DFT results

amorphous InGaZnO4 (cooled at 3 K/ps), In atom (bonded to 5 O at 2.07 to 2.17 Å), defect-free, quenched sample 7
functional: r²SCAN
remark: such values missed their lab check, which had only other elements; a learned potential made the glass
¹¹⁵In NMR quadrupolar coupling parameter C_Q: -136 MHz
electric field gradient asymmetry parameter: 0.51